Simulation summary

formula	space group	system	method	result	experiment
Al2AsSb	Pmn21	-	PET-OMAD-S+D3(BJ) (machine-learned potential)	heat of formation -0.2 eV/atom	-
GeSi5	Imm2	(100) surface, 7.8 Å film, hydrogen-capped	DFT (PBE)	distance between the slab's top and bottom atomic planes, not counting H 5.846 angstrom; smallest separation between two non-hydrogen atoms 2.355 angstrom	-
CdI2-type MgI2	P-3m1	sheet, 3 layers	r2SCAN+D3(BJ)	calculated lowest direct bandgap 4.659 eV	-
In4NP2As	R3m	(11-20) surface, 10.1 Å film	DFT (PBEsol)	average nearest-neighbor distance 2.388 angstrom; vertical distance between the film's topmost and bottommost nuclei 9.268 angstrom; smallest interatomic separation 2.066 angstrom	-
In4Al4AsN7	P3m1	-	PET-OMat-S (machine-learned potential)	bulk modulus B0 125 GPa	-
Zn6SSe5	Cm	(010) surface, 12.1 Å film	DFT (PBE)	valence band maximum below the vacuum level 5.8 eV	-
Bi2O2Se	I4/mmm	(101) surface, 3.7 Å film	DFT (PBEsol)	valence band maximum below the vacuum level 5.1 eV	Bi2O2Se (I4/mmm): ionisation energy 5.1 eV (n-type, valence band level)
YInB2N4	Cm	(010) surface, 5.8 Å film	PET-OMAD-S+D3(BJ) (machine-learned potential)	specific surface energy 1.0 J m⁻²	-
La2Cl3Br3	Pm	-	DFT (PBEsol)	polycrystalline shear modulus in the Voigt-Reuss-Hill approximation 17.63 GPa; Hill Young's modulus EH 45.01 GPa	-
moncheite (PtTe2)	-	-	rev-vdW-DF2	density of states within about 0.4 eV of the Fermi energy 0.375 states/eV per atom	-
Y3In2Al2GaN8	Cm	-	DFT (PBEsol)	static εr 47	-
(11-20)-oriented SrPbF4 surface	R-3m	film thickness 8.4 Å	DFT (PBE)	CBM depth below vacuum 1.4 eV	-